DFT results

crystal  system  method  remark  TS N···O distance (bond cleavage) [Å]  magnitude of the imaginary vibrational wavenumber at the saddle point, slab kept rigid [cm⁻¹]  q_ads(TS), net Bader charge [e]  ΔE_ZPE‡ for the forward reaction [eV]
decomposition of surface-bound N₂O to surface-bound N₂ and O on Mo(110) with 10.7 coadsorbed CO per nm²  surface cell area 1.12 nm²  rev-vdW-DF2  the layer rearranges into a higher form than its reference, and a lower one may exist  1.65  389  -1.47  -0.03